compound, system, method, remark, change in adsorption energy from the clean surface (positive if weaker) [eV]
NH3 adsorbed on the (111) face of iridium already covered with 1.2 cyclopentadienyl ligands per square nanometer, 1.61 nm² of surface per periodic cell, rev-vdW-DF2, this method missed its lab check on clean surfaces; the clean surface's cell may differ in width, 0.27